First-principles data

According to r2SCAN meta-GGA, Sc2Ni2Si in C2/c has a cell volume per atom of 15.2 Å3/atom.